First-principles data

When SiClI₃_ads → SiI₃_ads + Cl_ads on silicon-terminated NiSi₂(111) is calculated with rev-vdW-DF2 (remark: a lower path, on which other bonds change too, may exist), the Cl–Si distance in the transition state, breaking bond is 2.50 angstrom, the absolute value of the transition-state imaginary frequency, frozen slab is 143 cm^-1, the q_Bader(ads) at the TS is -0.55 e and the zero-point energy correction to the forward activation energy is -0.04 eV. We ran r2SCAN meta-GGA on Si on Y's site in cubic Y2O3 in Ia-3 (in its lowest form at each charge) (remark: not checked against measurements) and found that its P_min (q = -1, EF at VBM), lowest principal value of the elastic dipole tensor Pij (P > 0 for expansion) is -7.4 eV, its middle eigenvalue of the elastic dipole tensor, charge state -1, EF at the valence band maximum (positive for lattice expansion) is -4.1 eV and its largest principal elastic dipole component, q = -1, Fermi level referenced to and set at the VBM (positive sign for lattice dilation) is 9.7 eV. When an O atom (bonded to 1 In and 2 Ga; to 1 In and 3 Ga without the defect; 1.78 Å from the defect) at an O vacancy (charge +2; the missing O was bonded to 2 Ga and 1 Zn; nearest metals Ga at 2.3 Å, Zn at 2.4 Å, Ga at 2.4 Å, Ga at 3.1 Å and In at 3.5 Å) in amorphous InGaZnO₄ (a-InGaZnO₄) is calculated with HSE06 on r2SCAN geometries (remark: such values missed their lab check; a learned potential made the glass), the ¹⁷O QCC (C_Q) is -4.92 MHz. When perovskite SrZrO₃ with 4 Sr replaced by Ca in a supercell of 8 formula units (one quasi-random cell, stress-free) is calculated with HSE06 on r2SCAN+rVV10 geometries (remark: not checked against measurements; the perovskite cell's tilts and polarity may come from its cation order), the energy with respect to 0.5 SrZrO₃ + 0.5 CaZrO₃ in their perovskite phases is 51.0 meV per formula unit.